Simulation summary

| formula | system | method | remark | result |
|---|---|---|---|---|
| FE o-phase HfO₂ (Pca2_1) containing clusters of adjacent substitutional La atoms (12.5% of cations) and compensating O vacancies (3.12% of O sites) | stress: 0, cell: Hf₂₈La₄O₆₂, polarization reversal path: lowest found without constraints, formula units switched: 32 | r2SCAN+rVV10 | not checked against measurements; the polar phase is strongly distorted | energy barrier to polarisation reversal, ΔE_b 7.6 meV per formula unit |
| polar orthorhombic (Pca21) Hf0.5Zr0.5O2 | (011) film at -1% biaxial strain, one quasi-random Hf16Zr16O64 cell, uniform polarization reversal through the tetragonal structure | GGA-PBEsol | not checked against measurements | energy barrier to polarisation reversal, ΔE_b 58.0 meV per formula unit; P_sp (half the switching charge along c) 56.6 μC cm⁻² |
| polar orthorhombic (Pca21) Hf0.5Zr0.5O2 with Ti on 12.5% of the cation sites | (111) film at -2% biaxial strain, one quasi-random Hf14Zr14Ti4O64 cell, uniform polarization reversal with oxygen crossing the cation planes, through Pbcm | DFT-LDA | not checked against measurements | energy barrier to polarisation reversal, ΔE_b 100.7 meV per formula unit; energy difference between the reversed and initial states at fixed dopant positions -1.8 meV per formula unit; P_sp (half the switching charge along c) 64.9 μC cm⁻² |
| barium-doped HfO₂ in the polar Pca2_1 phase, Ba on 6.25% of cation sites with compensating V_O on 3.12% of O sites | (111) layer, +2% biaxial strain, one quasi-random Hf₃₀Ba₂O₆₂ structure, lowest polarization-inversion path found with no constraint on the path, 32 formula units | r2SCAN+rVV10 | not checked against measurements | energy barrier to polarisation reversal, ΔE_b 48.3 meV per formula unit |
| wurtzite GaN with Zn on 12.5% of the cation sites and Ge on 12.5% of the cation sites | stress-free, one quasi-random Ga36Zn6Ge6N48 cell, uniform polarization reversal through the layered hexagonal structure | r²SCAN | not checked against measurements | energy barrier to polarisation reversal, ΔE_b 457.7 meV per formula unit; energy difference between the reversed and initial states at fixed dopant positions -0.5 meV per formula unit; P_sp (half the switching charge along c) 133.6 μC cm⁻² |
| HfO₂ (Pca2₁) doped with Ce at 12.5% of the cation sublattice | (001) layer, -2% biaxial strain, one quasi-random Hf₂₈Ce₄O₆₄ structure, lowest polarization-inversion path found with no constraint on the path, 32 formula units | GGA-PBEsol | not checked against measurements | energy barrier to polarisation reversal, ΔE_b 40.8 meV per formula unit |
| wurtzite-type AlN with zinc substituted on 8.33% and titanium on 8.33% of the cation sites | (0001) layer, -1% biaxial strain, one quasi-random Al₄₀Zn₄Ti₄N₄₈ structure, lowest polarization-inversion path found with no constraint on the path, 48 formula units | GGA-PBEsol | not checked against measurements | energy barrier to polarisation reversal, ΔE_b 86.1 meV per formula unit |
| polar orthorhombic (Pca21) HfO2 with La on 6.25% of the cation sites and compensating vacancies on 1.56% of the O sites | (001) film at -3% biaxial strain, one quasi-random Hf30La2O63 cell, lowest unconstrained path found for polarization reversal in 32 formula units | HSE06 on r2SCAN+rVV10 geometries | not checked against measurements; the path passes a structure below both polar states | energy barrier to polarisation reversal, ΔE_b 29.8 meV per formula unit |
| wurtzite-type AlN with zinc substituted on 4.17% and tin on 4.17% of the cation sites | σ = 0, Al₄₄Zn₂Sn₂N₄₈ SQS (one configuration), homogeneous P reversal, wurtzite → h-BN-like → inverted wurtzite | HSE06 on r2SCAN+rVV10 geometries | not checked against measurements | energy barrier to polarisation reversal, ΔE_b 247.0 meV per formula unit |
| wurtzite GaN with Ca on 16.7% of the cation sites and Si on 16.7% of the cation sites | (0001) film at -2% biaxial strain, one quasi-random Ga32Ca8Si8N48 cell, lowest unconstrained path found for polarization reversal in 48 formula units | DFT-LDA | not checked against measurements | energy barrier to polarisation reversal, ΔE_b 87.5 meV per formula unit |
| calcium-doped HfO₂ in the polar Pca2_1 phase, Ca on 6.25% of cation sites with compensating V_O on 3.12% of O sites | film orientation (111), biaxial strain +2%, one Hf₃₀Ca₂O₆₂ SQS, switching path: uniform, via tetragonal | GGA-PBEsol | not checked against measurements; the tetragonal structure is distorted | energy barrier to polarisation reversal, ΔE_b 35.6 meV per formula unit; energy difference between the reversed and initial states at fixed dopant positions 29.3 meV per formula unit; P_sp (half the switching charge along c) 39.2 μC cm⁻² |
| wurtzite-type AlN with magnesium substituted on 8.33% and zirconium on 8.33% of the cation sites | (0001) film, +3% biaxial strain, Al₄₀Mg₄Zr₄N₄₈ SQS cell, homogeneous polarization switching via the h-BN-like structure | r2SCAN+rVV10 | not checked against measurements | energy barrier to polarisation reversal, ΔE_b 136.5 meV per formula unit; energy difference between the reversed and initial states at fixed dopant positions -0.7 meV per formula unit; P_sp (half the switching charge along c) 106.9 μC cm⁻² |
| w-GaN:Fe with Fe at 8.33% of cation sites | σ = 0, Ga₄₄Fe₄N₄₈ SQS (one configuration), homogeneous P reversal, wurtzite → h-BN-like → inverted wurtzite | GGA-PBEsol | not checked against measurements; an electronic state is unsure | energy barrier to polarisation reversal, ΔE_b 423.8 meV per formula unit; energy difference between the reversed and initial states at fixed dopant positions 0.0 meV per formula unit |
| ZrO₂ (Pca2₁) doped with Sn at 6.25% of the cation sublattice | (001) layer, 0% biaxial strain, one quasi-random Zr₃₀Sn₂O₆₄ structure, lowest polarization-inversion path found with no constraint on the path, 32 formula units | r2SCAN+rVV10 | not checked against measurements | energy barrier to polarisation reversal, ΔE_b 35.0 meV per formula unit |
| wurtzite-type Al₀.₇₅Sc₀.₂₅N containing Si at 6.25% of cation sites and charge-balancing cation vacancies at 2.08% of cation sites | (0001) film, +1% biaxial strain, Al₃₂Sc₁₂Si₃N₄₈ SQS cell, homogeneous polarization switching via the h-BN-like structure | r2SCAN+rVV10 | not checked against measurements | energy barrier to polarisation reversal, ΔE_b 225.9 meV per formula unit; energy difference between the reversed and initial states at fixed dopant positions -0.2 meV per formula unit; P_sp (half the switching charge along c) 110.9 μC cm⁻² |
| polar orthorhombic Hf₀.₅Zr₀.₅O₂ (space group Pca2_1) with 6.25% of the cations replaced by La and 6.25% by Ta | ε = +2% (biaxial), (001) film, Hf₁₄Zr₁₄La₂Ta₂O₆₄ SQS supercell, uniform P reversal, oxygen moving across the cation planes via a Pbcm structure | GGA-PBEsol | not checked against measurements | energy barrier to polarisation reversal, ΔE_b 153.2 meV per formula unit; energy difference between the reversed and initial states at fixed dopant positions 0.2 meV per formula unit; P_sp (half the switching charge along c) 71.9 μC cm⁻² |
| w-AlN:Y with Y at 8.33% of cation sites | (0001) layer, -3% biaxial strain, one quasi-random Al₄₄Y₄N₄₈ structure, lowest polarization-inversion path found with no constraint on the path, 48 formula units | r2SCAN+rVV10 | not checked against measurements | energy barrier to polarisation reversal, ΔE_b 75.8 meV per formula unit |
| polar orthorhombic ZrO₂ (space group Pca2_1) with 6.25% of the cations replaced by La and 6.25% by Ta | biaxially strained (+2%) (001) film, single Zr₂₈La₂Ta₂O₆₄ SQS, coherent polarization reversal by exchange of the polar and nonpolar spacer layers | HSE06 on r2SCAN+rVV10 geometries | not checked against measurements; the path passes a structure below both polar states; the band's highest image may be no saddle | energy barrier to polarisation reversal, ΔE_b 17.0 meV per formula unit |
| strontium-doped Hf₀.₅Zr₀.₅O₂ in the polar Pca2_1 phase, Sr on 3.12% of cation sites with compensating V_O on 1.56% of O sites | ε = 0% (biaxial), (111) film, Zr₁₆Hf₁₅SrO₆₃ SQS supercell, uniform P reversal, oxygen moving across the cation planes via a Pbcm structure | HSE06 on r2SCAN+rVV10 geometries | not checked against measurements | energy barrier to polarisation reversal, ΔE_b 173.8 meV per formula unit |
| wurtzite-type GaN with calcium substituted on 8.33% and zirconium on 8.33% of the cation sites | (0001) layer, +2% biaxial strain, one quasi-random Ga₄₀Ca₄Zr₄N₄₈ structure, lowest polarization-inversion path found with no constraint on the path, 48 formula units | GGA-PBEsol | not checked against measurements | energy barrier to polarisation reversal, ΔE_b 76.1 meV per formula unit |
| wurtzite-type AlN containing Si at 6.25% of cation sites and charge-balancing cation vacancies at 2.08% of cation sites | (0001) film, 0% biaxial strain, Al₄₄Si₃N₄₈ SQS cell, homogeneous polarization switching via the h-BN-like structure | r2SCAN+rVV10 | not checked against measurements | energy barrier to polarisation reversal, ΔE_b 407.2 meV per formula unit; energy difference between the reversed and initial states at fixed dopant positions -0.3 meV per formula unit; P_sp (half the switching charge along c) 136.7 μC cm⁻² |
| polar orthorhombic (Pca21) HfO2 with Sc on 12.5% of the cation sites and compensating vacancies on 3.12% of the O sites | (001) film at -2% biaxial strain, one quasi-random Hf28Sc4O62 cell, uniform polarization reversal with oxygen crossing the cation planes, through Pbcm | r2SCAN+rVV10 | not checked against measurements; includes an atom's hop to another site | energy barrier to polarisation reversal, ΔE_b 152.8 meV per formula unit; energy difference between the reversed and initial states at fixed dopant positions 6.9 meV per formula unit; P_sp (half the switching charge along c) 71.4 μC cm⁻² |
| lutetium-doped Hf₀.₅Zr₀.₅O₂ in the polar Pca2_1 phase, Lu on 6.25% of cation sites with compensating V_O on 1.56% of O sites | (001) layer, -2% biaxial strain, one quasi-random Hf₁₅Zr₁₅Lu₂O₆₃ structure, lowest polarization-inversion path found with no constraint on the path, 32 formula units | r²SCAN | not checked against measurements; the path passes a structure below both polar states | energy barrier to polarisation reversal, ΔE_b 28.4 meV per formula unit |
| wurtzite-type GaN with magnesium substituted on 12.5% and molybdenum on 4.17% of the cation sites | fully relaxed, one Ga₄₀Mg₆Mo₂N₄₈ SQS, lowest unconstrained polarization switching pathway found for 48 f.u. | r²SCAN | not checked against measurements | energy barrier to polarisation reversal, ΔE_b 96.1 meV per formula unit |